Calculated properties

PBEsol on HSE06 bands+SOC gives GeSi3 (P-6m2) (-2% (0001) biaxial strain) a directionally averaged electron mobility at 300 K of 304.3 cm²/Vs, an average electron mobility in the strained plane at 300 K of 390.0 cm²/Vs, an electron mobility μe normal to the strain plane at 300 K of 132.8 cm²/Vs and a hole drift mobility perpendicular to the plane of strain (T = 300 K) of 1451 cm²/Vs.